Calculated properties

Task: estimate the r²SCAN result for a Na-on-Al substitution (Na_Al) in zinc-blende aluminum phosphide (F-43m, No. 216) (charge -2).
Answer: off-center displacement of Na 0.01 Å